First-principles data

Task: estimate the HISS+SOC result for Zr8AgAuIn2 [C2/m] (+2% biaxial strain in the (001) plane).
Answer: volume 21.7 A^3/atom

Task: estimate the HISS result for Au₃Sn₆BiSb₂ [C2/m].
Answer: calculated band gap 0.00 eV

Q: What does DFT (r2SCAN) give for TaNbP₂ [Pmm2]?
A: The lowest zone-centre optic mode frequency (negative when imaginary) is 83.11 1/cm.

Task: estimate the hybrid DFT (HSE06) result for IrAl₅ [Pmmm] (+2.4% (010) biaxial strain, out-of-plane dimension fixed).
Answer: average DOS within approximately ±0.2 eV of the Fermi level 0.318 states/eV per atom, ΔE vs. the undeformed cell 14.21 meV atom⁻¹ and average in-plane stress (σ_xx + σ_yy)/2 (tensile > 0) 6.224 GPa